First-principles data

| Formula | Space group | Case | Theory | Remark | Result |
|---|---|---|---|---|---|
| (001) face of monoclinic HfO₂, reconstructed while bare and then modified by replacing O with 2 F at 11.4 per nm² | - | recoil ejection of HfF from the surface, kick along the outward normal to the group HfF as a whole with ligands that it shared with its neighbours, which has 2 Hf-O, 4 Hf-F and 1 F-Hf bonds to the surface and whose Hf lies 1.22 Å below the highest atom, 1.06 nm² cell at 0 K, one trajectory after a recoil of 20.23 eV, the departing fragment being the kicked atoms with any ligands that hung on them, less any that have broken away | r2SCAN molecular dynamics | may be off, as the trajectory didn't conserve energy well | kinetic energy of the departing fragment along the surface normal at t = 349.18 fs 1.70 eV; kinetic energy of the departing fragment along the surface normal at t = 391.96 fs 1.15 eV |
| zinc-blende SiGe | F4̄3m, cubic | Ga_Si–Hᵢ center, an ordered alloy, charge -1, spin 1/2, about Cs symmetry, nucleus: Si with 4 Ge at 2.39 to 2.40 Å, 8.23 Å from the atom with the most spin, mean of 2 alike | HSE | this charge is never the stable one; probably depends on the cell's size | atomic spin population (Voronoi partitioning) 0.016 electrons; spin-up minus spin-down s occupation in the atom's PAW sphere 0.003 electrons; p-orbital spin population in the atom's PAW sphere 0.004 electrons |